Simulation summary

compound	space group	functional	volume [Å³/atom]
ScZr2HgN	P4/mmm	r²SCAN+D3(BJ)+SOC	17.5